Calculated properties

PBEsol ΔSCF on r²SCAN+rVV10 geometries gives a surface O atom (bonded to H and Si, and to Hf of the adsorbate; donating an H bond to O; level with the adsorbate-free surface's top heavy atom) beside intact adsorbed HfI4 on OH-terminated α-cristobalite SiO2(101) bearing 4.9 single Si–OH groups per square nanometer (coverage = 0.61/nm2) (remark: its lab check passed, but had no case like this) a core-level O 1s binding energy (from the vacuum level of the adsorbate-free surface, calibrated to one measured line) of 539.00 eV and a core-level O 1s binding-energy shift (relative to the substrate's own line) of 1.06 eV.